Calculated properties

atomic H coadsorbed with 21.3 preadsorbed B atoms per nm² on Ir(111), cell cross-section 1.03 nm^2
functional: rev-vdW-DF2
remark: the surface itself rearranges; the search may have missed a lower arrangement of the layer
shortest adsorbate-to-substrate H–B bond distance: 1.19 Å